Computed values

Ge1 Nb1 Si2 Ta2 Ti3 (No. 38) by DFT-r2SCAN -> formation energy from the elements -0.64 eV/atom
Ge3C (Imm2) by DFT-HSE06 (remark: doubtful: it includes the strain energy of another functional's geometry) -> formation energy from the elements 0.71 eV/atom
La4 O12 Sc1 Y3 (No. 2) by MACE-MPA-0 (machine-learned potential) -> formation energy from the elements -3.64 eV/atom
Ag9Cu (C2/m) by PET-OMAD-S (machine-learned potential) -> formation energy from the elements 0.03 eV/atom
As1 Co1 Ni1 (No. 216) by PET-OMat-S (machine-learned potential) -> formation energy from the elements -0.17 eV/atom
Sb1 Se8 V4 (No. 216) by DFT-PBEsol -> formation energy from the elements -0.61 eV/atom
TaNb2Ge6 (C222) by DFT-PBEsol -> formation energy from the elements -0.41 eV/atom
Al4 As1 Cu2 P1 Se4 (No. 21) by optB88-vdW (remark: doubtful: it includes the strain energy of another functional's geometry) -> formation energy from the elements -0.67 eV/atom
ordered In0.5Ga0.5Sb (No. 26) by PET-MAD-S 1.6 (machine-learned potential) -> formation energy from the elements -0.21 eV/atom
Pb1 Sn2 Te3 (No. 71) by DFT-HSE06 -> formation energy from the elements -0.33 eV/atom
H1 N1 Sr1 (No. 63) by MACE-MPA-0 (machine-learned potential) -> formation energy from the elements -0.75 eV/atom
MgBeSn2P4 (I-4) by DFT (LDA) (remark: doubtful: it includes the strain energy of another functional's geometry) -> formation energy from the elements -0.25 eV/atom
HfTi2VSe8 (P2/m), sheet, 1 layer by rVV10 -> formation energy from the elements -0.89 eV/atom
Br6 Cr1 Cs2 Li1 (No. 164) by DFT-r2SCAN -> formation energy from the elements -1.77 eV/atom
EuZn2SiGe (Cmcm) by DFT-r2SCAN (remark: doubtful: it includes the strain energy of another functional's geometry) -> formation energy from the elements -0.43 eV/atom
Cl4 Cs2 I2 Ir1 (No. 139) by MACE-MPA-0 (machine-learned potential) (remark: doubtful: it relaxed to a cell whose proportions differ from the given one's by over 8%) -> formation energy from the elements -1.21 eV/atom
Al4 As1 In1 P4 (No. 160) by DFT-HSE06 -> formation energy from the elements -0.61 eV/atom
Ca1 Fe1 Ni1 Si2 (No. 119) by DFT-r2SCAN -> formation energy from the elements -0.48 eV/atom
Au1 Nb1 Ta4 (No. 38) by DFT-HSE06 -> formation energy from the elements -0.05 eV/atom
MgZn3W4O16 (C2) by DFT-HSE06 -> formation energy from the elements -2.09 eV/atom
Sr3Al3SiGeNbO14 (P3) by DFT-PBEsol -> formation energy from the elements -2.89 eV/atom
Al1 As8 Ga4 In2 Sc1 (No. 6) by PET-OMat-S (machine-learned potential) -> formation energy from the elements -0.35 eV/atom
Ru4Co3Au2 (Fmm2) by MACE-MPA-0 (machine-learned potential) (remark: not the ground state) -> formation energy from the elements 0.26 eV/atom
diphosphorus trisulfide (No. 62) by PET-OMAD-S (machine-learned potential) (remark: doubtful: it includes the strain energy of another functional's geometry) -> formation energy from the elements -0.10 eV/atom [expt.: P2S3 (phase not stated): formation enthalpy = -80 kJ/mol]
Ag2 S3 Si1 (No. 14) by DFT-r2SCAN -> formation energy from the elements -0.48 eV/atom
Ni2CuAl3 (P4/mmm) by DFT-r2SCAN -> formation energy from the elements -0.54 eV/atom
LiLuTe2 (R-3m) by vdW-DF2 (remark: doubtful: it includes the strain energy of another functional's geometry) -> formation energy from the elements -1.25 eV/atom
Mg2Hg4Se5S (P1) by r²SCAN+rVV10+SOC -> formation energy from the elements -0.65 eV/atom
alpha-technetium(III) chloride by HSE06+D3(BJ) (remark: doubtful: it includes the strain energy of another functional's geometry) -> formation energy from the elements -0.80 eV/atom
La2Rh2Ga (Cmce) by PET-OMat-S (machine-learned potential) -> formation energy from the elements -0.80 eV/atom
Ni4 Si4 Ti1 Zr2 (No. 44) by DFT-PBEsol -> formation energy from the elements -0.93 eV/atom
Na1 O2 Tl1 (No. 141) by DFT-r2SCAN -> formation energy from the elements -1.20 eV/atom